compound, method, remark, hole barrier [eV]
"largely disordered NiTa/a-Al2O3 gate stack, with 2 interfacial O atoms per nm²", r²SCAN with HSE06 band edges, a learned potential made the glass; doubtful, 4.323
largely disordered Pt3Tl on amorphous Al2O3 with 2 O/nm² between them, r²SCAN with HSE06 band edges, a learned potential made the glass; doubtful, 2.835